Calculated properties

Calculations on Mg on B's site next to interstitial H in h-BN (P63/mmc) (at the measured lattice, charge +1, spin 1/2, about C1 symmetry, nucleus: B with 3 N at 1.44 to 1.45 Å, 1.44 Å from the atom with the most spin) with r2SCAN on HSE06 geometries yield a ¹¹B nuclear quadrupole coupling eQV_zz/h of 3.69 MHz and a spin density integrated over the atom's Voronoi cell of 0.002 electrons.